dimerized Si(100)-(2×1) with one terminal Si-F bond per dimer atom, etch step (*O)(*Si)(*SiF)SiF + HF(g) → (*O)(*Si)SiF2 + *SiHF (HF breaking the Si-Si dimer bond; O inserted in one of its back bonds), 1.18 nm² supercell by transition-state theory on RPBE//r2SCAN+rVV10 (remark: r2SCAN+rVV10 missed its lab check on barriers) -> log10 of the forward rate per vacant site (s⁻¹) from the gas at a reactant partial pressure of 1 Torr and 25 °C -21.0, log10 of the forward rate per vacant site (s⁻¹) from the gas at a reactant partial pressure of 1 Torr and 250 °C -10.6, log10 of the forward rate per vacant site (s⁻¹) from the gas at a reactant partial pressure of 1 Torr and 600 °C -5.0